{"formula": "cubic perovskite lead metastannate", "sg": "Pm3̄m, no. 221", "xc": "DFT-PBEsol", "remark": "doubtful", "hole mass (harmonic mean over directions) [m_e]": 1.414}
{"formula": "AlGa₂InP₄", "sg": "Pm, no. 6", "case": "uniaxially strained by -2% along [001]", "xc": "DFT (LDA)", "hole mass (harmonic mean over directions) [m_e]": 0.257}
{"formula": "HfO₆Pb₂Zr", "sg": "R3m, no. 160", "case": "uniaxial ε_[0001] = +1.6%, ε_⊥ = 0", "xc": "DFT (LDA)", "hole mass (harmonic mean over directions) [m_e]": 0.792, "energy relative to the unstrained cell [meV/atom]": 2.353, "uniaxial stress, positive in tension [GPa]": 3.292}
{"formula": "AlCu₂InO₄", "sg": "P3̄m1, no. 164", "case": "+0.8% (0001) biaxial strain", "xc": "DFT-PBEsol", "remark": "doubtful", "hole mass (harmonic mean over directions) [m_e]": 3.131}
{"formula": "Ba₃N₂O₁₂Si₆", "sg": "P3̄, no. 147", "case": "uniaxially strained by +2% along [11̄00]", "xc": "DFT-PBE", "remark": "doubtful", "hole mass (harmonic mean over directions) [m_e]": 1.880}
{"formula": "CaTiO₃ (calcium titanate)", "sg": "R3m, no. 160", "xc": "BLYP", "hole mass (harmonic mean over directions) [m_e]": 1.317}
{"formula": "Ca₂LaO₆Ta", "sg": "I4/m, no. 87", "xc": "DFT-PBEsol", "remark": "doubtful", "hole mass (harmonic mean over directions) [m_e]": 1.484}
{"formula": "O₄SiSn", "sg": "I4₁md, no. 109", "xc": "PBE+D3(BJ)", "hole mass (harmonic mean over directions) [m_e]": 1.446}
{"formula": "KO₄ScSi", "sg": "P6₃, no. 173", "case": "lattice fixed to that of KAlSiO₄", "xc": "DFT-r2SCAN", "hole mass (harmonic mean over directions) [m_e]": 2.936}
{"formula": "GePS₃", "sg": "Pc, no. 7", "xc": "DFT-r2SCAN", "hole mass (harmonic mean over directions) [m_e]": 1.386}
{"formula": "AsGa₂In₂P₃", "sg": "Pmm2, no. 25", "case": "uniaxial ε_[100] = +2%, ε_⊥ = 0", "xc": "DFT (LDA)", "hole mass (harmonic mean over directions) [m_e]": 0.094, "energy relative to the unstrained cell [meV/atom]": 3.766, "uniaxial stress, positive in tension [GPa]": 2.594}
{"formula": "Pb₂ZrTiO₆ (PZT 50/50)", "sg": "R3m, no. 160", "xc": "WC", "hole mass (harmonic mean over directions) [m_e]": 0.543}
{"formula": "TlAu7O4", "sg": "C2/m", "xc": "DFT-r2SCAN", "hole mass (harmonic mean over directions) [m_e]": 0.375}
{"formula": "Mg₄O₈SiTi", "sg": "P3m1, no. 156", "xc": "DFT-r2SCAN", "hole mass (harmonic mean over directions) [m_e]": 2.989}
{"formula": "HfS₈Sn₃", "case": "two-dimensional structure", "xc": "DFT-r2SCAN", "hole mass (harmonic mean over directions) [m_e]": 0.380}
{"formula": "CaCO₃ (calcium carbonate)", "sg": "Pnma, no. 62", "xc": "DFT-r2SCAN", "remark": "doubtful", "hole mass (harmonic mean over directions) [m_e]": 2.769}